We ran DFT-r2SCAN on tetragonal CsCu5AuP2 (space group #123) and found that its formation enthalpy is -0.23 eV per atom.
We ran r²SCAN+rVV10 on the orthorhombic Y5Ag2Sb2(100) surface (space group #64) and found that its work function φ is 4.20 eV.
When orthorhombic Y3Ni (space group #62) is calculated with a learned potential, the MLIP-relaxed energy of the most stable alternative polymorph from a structure search relative to the MLIP-relaxed crystal is 17 meV/atom.
When orthorhombic Cu5ZnGa2 (space group #25) is calculated with DFT-r2SCAN, the formation enthalpy is -0.10 eV per atom.